Formula & Case & Functional & Remark & Quadrupole coupling C_Q of ¹⁷O [MHz] & Field-gradient asymmetry η \\
\hline
low-density a-InGaZnO4 model with ρ = 4.75 g·cm⁻³ & O atom (bonded to 2 In and 1 Ga; 3.21 Å from the defect) at an O vacancy (charge +2; the missing O was bonded to 2 In and 1 Ga; nearest metals Ga at 2.0 Å, In at 2.4 Å, Zn at 2.8 Å, Ga at 2.8 Å and In at 2.8 Å) & r²SCAN & such values missed their lab check; a learned potential made the glass; includes a lasting rearrangement of the glass & 5.59 & 0.55 \\